Computed values

formula & space group & functional & density ρ [g/cm3] & decomposition energy ΔE$_{d}$ (compound minus competing phases) [meV per atom] & cohesive energy (E$_{coh}$) [eV atom⁻¹] & measured \\
\hline
MgO & Pm-3m & DFT-r2SCAN & 3.71 & 810 & 4.44 & MgO (Fm-3m): cohesive energy = 1013 kJ/mol, or 5.25 eV per atom (sum over several changes of state); MgO (periclase, Fm-3m): density = 3.58 g/cm³ (298 K) \\